First-principles data

* amorphous InGaZnO4 of low density (5.53 g/cm³), In atom (neighbours O at 2.10, 2.11, 2.12, 2.14 and 2.35 Å; nearest metal Zn at 2.99 Å; 4.77 Å from the defect) at an O vacancy (charge +1; the missing O was bonded to 2 In and 1 Ga; nearest metals Ga at 1.8 Å, In at 2.4 Å, In at 3.0 Å, Zn at 3.1 Å and In at 3.4 Å): LAK on r2SCAN geometries (remark: not checked against measurements; a learned potential made the glass; it may ionize in a larger cell; the isotropic part lacks core polarization; this form is never the stable one in HSE06) isotropic ¹¹⁵In hyperfine coupling 118 MHz, principal ¹¹⁵In hyperfine value (smallest in size) 115 MHz, principal ¹¹⁵In hyperfine value (middle in size) 115 MHz, principal ¹¹⁵In hyperfine value (largest in size) 122 MHz